Calculated properties

dissociative electron attachment to gas-phase P(NH2)3 forming NH2⁻ and P(NH2)2; r2SCAN-D4//ωB97X-D3(BJ) (remark: not checked against measurements); thermochemical threshold energy at 0 K: 2.72 eV